At the vdW-DF3-opt1 level, the neutral point defect V_Ga (site 3 of 5) in As2Ga5Sb3 (No. 8) (30-atom cell, μi = μi(pure element)) (remark: doubtful: it includes the strain energy of another functional's geometry) shows an energy of formation of 2.31 eV.